Crystal & Case & Functional & Remark & Quadrupole coupling C_Q of ¹⁷O [MHz] \\
\hline
non-crystalline InGaZnO4 formed by cooling at 3 kelvin per picosecond & O atom (bonded to 1 In, 2 Ga and 1 Zn; 2.18 Å from the defect) at an O vacancy (charge +2; the missing O was bonded to 1 In, 1 Ga and 2 Zn; nearest metals Zn at 1.8 Å, Zn at 1.8 Å, Ga at 2.7 Å, In at 3.0 Å and Zn at 3.0 Å) & LAK on r²SCAN geometries & such values missed their lab check; a learned potential made the glass; includes a lasting rearrangement of the glass & -3.08 \\